{"formula": "amorphous InGaZnO4 (cooled at 270 K/ps)", "case": "O atom (bonded to 2 In and 1 Ga; 3.61 Å from the defect) at interstitial H (charge -1; as H on metal; nearest metals Zn at 1.7 Å, In at 1.8 Å, Zn at 2.9 Å, Ga at 3.2 Å and In at 3.4 Å)", "xc": "HSE06 on r2SCAN geometries", "remark": "such values missed their lab check; a learned potential made the glass; usually not the lowest form at this charge; includes a lasting rearrangement of the glass", "C_Q (e²qQ/h) of ¹⁷O [MHz]": 5.63}
{"formula": "a-InGaZnO (In:Ga:Zn = 1:1:2)", "case": "O atom (bonded to 1 Ga and 3 Zn; to 1 Ga and 2 Zn without the defect; 2.60 Å from the defect) at interstitial H (charge -1; as H on metal; nearest metals Zn at 1.7 Å, In at 1.9 Å, Ga at 2.9 Å, Zn at 3.4 Å and Zn at 3.5 Å)", "xc": "HSE06 on r2SCAN geometries", "remark": "such values missed their lab check; a learned potential made the glass; usually not the lowest form at this charge", "C_Q (e²qQ/h) of ¹⁷O [MHz]": -2.73}
{"formula": "a-InGaZnO (In:Ga:Zn = 2:2:1)", "case": "O atom (bonded to 2 In, 1 Ga and 1 Zn; 3.63 Å from the defect) at interstitial H (charge -1; as H on metal; nearest metals Zn at 1.9 Å, In at 1.9 Å, In at 2.1 Å, In at 3.2 Å and In at 3.3 Å)", "xc": "HSE06 on r2SCAN geometries", "remark": "such values missed their lab check; a learned potential made the glass; usually not the lowest form at this charge", "C_Q (e²qQ/h) of ¹⁷O [MHz]": -0.90}
{"formula": "amorphous ternary oxide containing indium and zinc in a mole ratio of 1 to 2", "case": "O atom (neighbours Zn at 1.91 Å (which has 3 O), Zn at 1.92 Å (4 O), Zn at 2.05 Å (4 O), In at 2.13 Å (6 O); 2.56 Å from the defect) at an O vacancy holding one H (charge +1; as H on metal; the missing O was bonded to 2 In and 2 Zn; nearest metals Zn at 1.9 Å, In at 2.1 Å, In at 2.3 Å, Zn at 2.9 Å and Zn at 3.5 Å)", "xc": "DFT (r2SCAN)", "remark": "such values missed their lab check; a learned potential made the glass; the sign means little, as η is near 1", "C_Q (e²qQ/h) of ¹⁷O [MHz]": -2.12, "EFG asymmetry parameter η": 0.89}